Calculations on the (001) surface of Pt2Mo-type VNi$_{2}$ (11.3 Å film) with r²SCAN+rVV10 yield a calculated band gap of 0.0 eV. With PW91, we obtain for the (101) surface of TlSe-type TlInTe$_{2}$ (No. 140) (10.7 Å film) a calculated band gap of 0.5 eV. Experiment gives bulk TlInTe2 (I4/mcm) a band gap of 0.86 eV (indirect).